First-principles data

SCAN run on alpha-quartz GeO2 in P3221, (0001) surface, 7.6 Å film finished: CBM depth below vacuum = 5.32 eV
GGA-PBEsol run on ordered Si0.5Sn0.5 in Amm2, (010)-oriented surface, slab thickness 12.7 Å, H-passivated finished: CBM depth below vacuum = 3.63 eV
GGA-PBEsol run on Zn5Se2Te3 in R3m, (11-20) surface, 6.3 Å film finished: CBM depth below vacuum = 3.75 eV
GGA-PBE run on calcium acetylide-II, (010)-oriented surface, 6.1 Å thick layer finished: CBM depth below vacuum = 3.05 eV
GGA-PBE run on tetragonal silicon(IV) sulfide in I-42d, (110)-oriented surface, 14.0 Å thick layer finished: CBM depth below vacuum = 4.30 eV
GGA-PBEsol run on SnGe4STe4 in R3m, (11-20)-oriented surface, 4.2 Å thick layer finished: CBM depth below vacuum = 3.95 eV
HSE06@PBE run on rutile hafnium dioxide, (100)-oriented surface, 9.7 Å thick layer finished: CBM depth below vacuum = 2.91 eV; vs expt.: HfO2 (phase not stated): electron affinity 2.5 eV
GGA-PBE run on PtPdSe2S2, sheet (remark: doubtful) finished: CBM depth below vacuum = 4.38 eV